Calculations on In on Zn's site next to a vacancy of Se in zinc-blende ZnSe [F-43m] (in its lowest form at each charge) with DD-r²SCAN (remark: not checked against measurements) yield a relaxation volume for q = -1, EF at the VBM of -15.3 Å^3, a relaxation volume ΔV_rel of the -1 charge state, Fermi energy at the conduction band edge of -26.5 Å^3, a biaxial strain coefficient of the defect formation energy ((001) plane, tensile positive), lowest value over all orientations, charge state -1, Fermi energy at the valence-band edge of -1 meV/%, a (dE_f/dε_∥)_max over orientations, (001) biaxial strain, tension positive, q = -1, EF = E_VBM of 160 meV/%, a strain derivative of the defect formation energy for uniaxial stress along [110] (tensile strain positive), charge state -1, EF at the VBM, minimum over defect orientations of -10 meV/% and a strain coefficient of the formation energy (tension positive) for uniaxial loading along [110] with free lateral relaxation, most positive over orientations, charge -1, Fermi level at EV of 86 meV/%.
With r2SCAN meta-GGA, we obtain for Ar hopping between interstitial positions in zinc-blende indium(III) phosphide (path: the lowest for long-range travel, charge 0) an E_mig of 1.01 eV.
With harmonic transition-state theory on RPBE//rev-vdW-DF2, we obtain for the reaction Cu(Me-amd)* → Cu(CH3NC(CH3)NCH2)* + H* on Al-terminated θ-CuAl2(001) precovered with 6.8 CH3 per nm² (1.46 nm² cell, Me-amd: N,N'-dimethylacetamidinate) (remark: the surface itself rearranges; the layer rearranges into a higher form than its reference, and a lower one may exist; may be too fast, as any rise to the separated fragments isn't counted) a log10 of the forward rate coefficient in s⁻¹ at 200 °C of -3.5, a log10 of the forward rate coefficient in s⁻¹ at 300 °C of -0.6, a log10 of the forward rate coefficient in s⁻¹ at 400 °C of 1.5 and a log₁₀ of the reaction probability per gas-surface collision at 300 °C, without blocking by the layer of -9.1.
With binary-encounter-Bethe (BEB) theory on G0W0 levels//ωB97X-D3(BJ), we obtain for gaseous SiPhCl2 (name: dichloro(phenyl)silicon) (remark: not checked against measurements) a total EI cross section (70 eV) of 23.7 Å², a total EI cross section (100 eV) of 22.7 Å², a total EI cross section (200 eV) of 17.6 Å², a total EI cross section (500 eV) of 10.1 Å² and a total EI cross section (1000 eV) of 6.06 Å².
With r²SCAN+rVV10, we obtain for the band of the torsion of OH bonded to Ga (one mode per cell) at the reacting site before the step O-H* + HfCl4 → O-HfCl3* + HCl on amorphous InGaZnO4 with a surface OH density of 6.9 nm⁻² (1.2 nm² cell) (remark: not checked against measurements; one small patch, and a learned potential made the glass) an infrared intensity I⊥ (per cell, field perpendicular to the surface plane) of 18 km/mol.
Calculations on the reaction SiH3Cl* → SiH3* + Cl* on Si-terminated TaSi2(10-12) precovered with 7.9 Br per nm² (1.53 nm² cell) with harmonic transition-state theory on rev-vdW-DF2 (remark: this method missed its lab check on clean surfaces' barriers; the surface itself rearranges; an adsorbed state may be short-lived; the layer has a lower arrangement that the search missed; the layer rearranges into a higher form than its reference, and a lower one may exist; may include a further rebuilding of the surface) yield a log10 of the forward rate coefficient in s⁻¹ at 200 °C of -8.7, a log10 of the forward rate coefficient in s⁻¹ at 300 °C of -5.5 and a log10 of the forward rate coefficient in s⁻¹ at 400 °C of -3.3.
Calculations on a Zn atom (bonded to 4 O; 3.47 Å from the defect) at interstitial H (charge +1; as a hydroxyl; nearest metals Zn at 2.4 Å, Zn at 2.5 Å, Ga at 2.6 Å, Zn at 2.7 Å and Ga at 3.4 Å) in non-crystalline Ga-Zn oxide of metal composition Ga:Zn = 1:2 with r2SCAN meta-GGA (remark: not checked against measurements; a learned potential made the glass; includes a lasting rearrangement of the glass; without the cell's charged background, about 0.2 eV higher per unit of positive charge; with the core hole its sign may differ) yield a Zn 1s BE shift (initial state only) vs. mean Zn BE of the defect-free film of -0.01 eV and an initial-state ΔBE(Zn 1s) vs. the same atom without the defect of -0.29 eV.
With ωB97M-V/SMD//B3LYP-D4, we obtain for the reaction of H2O2 with Ti(OH)F2–OTi(OH)3 (model compound for TiO2) in water that cleaves the Ti–O linkage but not the reagent's O–O bond (3 further explicit waters, etchant at 1 mol/L, a path on which the metal first binds the new group) (remark: this method missed its lab check; includes the metal's uptake of water; the metal may hold too few waters; forms with a further bridge, which can be much lower, were left out) a relative electronic energy of the pre-reactive complex (separated reactants set to zero) of -99.9 kJ/mol, a ΔE‡_el (separated reactants → TS1, Ti-O bond formation) of -76.4 kJ/mol, an electronic energy of the first intermediate (bond intact, new non-water ligand on the metal) relative to the separated reactants of -90.3 kJ/mol, an electronic energy of the hydrogen-transfer transition state (TS2) referenced to the infinitely separated reactants of -88.9 kJ/mol, an electronic energy change from separated reactants to the second intermediate, in which the metal has gained a ligand other than water and the bond is still intact of -113.0 kJ/mol and an electronic energy of TS3 (2 H transfers) relative to the separated reactants of -95.9 kJ/mol.
With optB88-vdW//rev-vdW-DF2, we obtain for the elementary step CHCCHCCH* + * → CHCCHCC* + H* on Ir(100) (remark: the same calculation in rev-vdW-DF2 missed its lab check) an ETS − EIS, with the adsorbed reactant as initial state of 1.03 eV.
Calculations on phosphorus [Cmce, no. 64] (black-phosphorus-type structure, axes a < c < b, in tension along [100], other stresses relaxed) with optB88-vdW (remark: past the first instability in r2SCAN+rVV10) yield a true stress at 22.5% tensile strain of 16.7 GPa, a true stress at 25% tensile strain of 17.0 GPa, a true stress at 27.5% tensile strain of 16.7 GPa and a true stress at 30% tensile strain of 16.1 GPa.
With r2SCAN meta-GGA, we obtain for one fluorine atom captured by a single vacancy in vanadium [Im-3m, no. 229] (F next to 5 V, including the vacancy's formation, F taken from F2 gas) (remark: not checked against measurements; run without spin, though r2SCAN would give the crystal moments) an energy of solution ΔE_sol (ZPE not included) of -1.19 eV and a solution energy E_sol including zero-point energy of -1.16 eV.
With ωB97M-V/SMD//B3LYP-D4, we obtain for the aqueous cleavage of the Ti-N bond of Ti(NH2)3-NHTi(NH2)3 (a cluster model of a nitrogen-rich nitride of Ti) by H2O2 (keeping its O-O bond) (3 further explicit waters, etchant at 1 mol/L, a path on which the metal first binds the new group) (remark: this method missed its lab check; includes the metal's uptake of water; the metal may hold too few waters; forms with a further bridge, which can be much lower, were left out) a Gibbs free energy of the second transition state (H transfer) relative to the separated reactants at 25 °C of -377.4 kJ/mol, a Gibbs free energy of TS3 (Ti-O bond formation) relative to the separated reactants at 25 °C of -395.4 kJ/mol and a free energy of intermediate 3 with respect to the isolated reactants at 25 °C (bond not yet cleaved, metal bearing a new group other than water) of -469.0 kJ/mol.